DFT results

With r2SCAN, we obtain for PuGa2 in P6/mmm (+0.75% biaxial strain in the (11-20) plane) a density of states within about 0.2 eV of the Fermi level of 0.952 states/eV per atom, a mean Fermi velocity of 2.450 10⁵ m/s, a spin polarisation near the Fermi level of 46.03 %, a largest spin moment on one atom of 5.332 μB, an energy relative to the unstrained cell of 0.621 meV/atom and a mean in-plane stress, positive in tension of 1.001 GPa.
Calculations on orthorhombic Ca2Pt2Al in Immm (under uniaxial strain of +1.5% in the [001] direction, other dimensions fixed) with PBEsol yield a density of states within about 0.2 eV of the Fermi level of 0.434 states/eV per atom, an energy relative to the unstrained cell of 1.349 meV/atom and a uniaxial stress, positive in tension of 1.570 GPa.